DFT-HSE06 gives Y on Sb's site in rhombohedral Sb2Te3 (space group R-3m) a distance from the Y atom to its nearest neighbour, Te (charge 0) of 3.06 Å and a displacement of the Y atom from the lattice site (charge 0) of 0.12 Å.
r2SCAN + Boltzmann transport with a constant mean free path predicts that Ni$_4$Au$_2$Si$_7$ (nickel gold silicide) (space group C2/m) (crystal structure from r²SCAN, cell edges b, c, a in order of increasing length) (remark: this method missed its lab check; so anisotropic that a polycrystal's value can lie far from the mean) has an apparent carrier density from the size of the mean Hall coefficient at 295 K of 0.793 ×10²² cm⁻³ and a Hall mobility at 295 K per nm of mean free path of 3.18 cm²/(V s).
LAK + Boltzmann transport with a constant mean free path predicts that CaPtIn intermetallic (space group Pnma) (structure optimized with r2SCAN, axes chosen so that c > a > b) (remark: not checked against measurements) has a transverse orbital magnetoresistance Δρ/ρ (averaged over three axes, with field times mean free path at 100 T nm) of 3.1 %, a transverse orbital magnetoresistance Δρ/ρ (averaged over three axes, with field times mean free path at 1000 T nm) of 59 %, a longitudinal orbital magnetoresistance Δρ/ρ (averaged over three axes, with field times mean free path at 100 T nm) of 1.5 % and a longitudinal orbital magnetoresistance Δρ/ρ (averaged over three axes, with field times mean free path at 1000 T nm) of 24 %.
rev-vdW-DF2 gives a bilayer of α-In2Se3-type Ga2S3 (fourfold side down) in AbBcA CaAbC stacking (stacking notation starts at the bottom, capitals mark anions) (remark: not checked against measurements) a calculated band gap of 0.3 eV.